Formula & Symmetry & Functional & Result \\
\hline
Ca$_{2}$ScAlO & P4/mmm, No. 123 & DFT (r2SCAN) & real relative permittivity (n² − k²) at 633 nm -2.2; optical dielectric constant (imaginary part, 633 nm) 21 \\
CaPd$_{5}$Si & P4/mmm, No. 123 & DFT (r2SCAN) & R(450 nm) 51 %; R(550 nm) 53 %; R(633 nm) 53 %; R(650 nm) 53 % \\
Hf$_{6}$Zr$_{2}$Mn & P$\bar{6}$2m, No. 189 & DFT (r2SCAN) & heat of formation 0.04 eV atom⁻¹ \\
CsAgVBr$_{6}$ & C2, No. 5 & r²SCAN+U+rVV10 & average atomic basin volume of cesium from Bader analysis 39.7 Å3; average atomic basin volume of silver from Bader analysis 18.2 Å3; average atomic basin volume of vanadium from Bader analysis 10.3 Å3; average atomic basin volume of bromine from Bader analysis 37.2 Å3 \\